Q: What does PBEsol-1/2 give for Zn3WN4 [Pmn21]?
A: The E_g^dir − E_g (PBEsol-1/2) is 0.16 eV.

Task: estimate the PBEsol-1/2 result for defect chalcopyrite ZnGa2S4 [I-4].
Answer: E_g^dir − E_g (PBEsol-1/2) 0.00 eV

Task: estimate the PBEsol-1/2 result for Mg2Cd3Se5 [I-4m2].
Answer: E_g^dir − E_g (PBEsol-1/2) 0.00 eV

Task: estimate the PBEsol-1/2 result for Bi12SnO20 [I23].
Answer: E_g^dir − E_g (PBEsol-1/2) 0.31 eV

Q: What does PBEsol-1/2 give for Ba4TiP4 [P-43n]?
A: The E_g^dir − E_g (PBEsol-1/2) is 0.00 eV.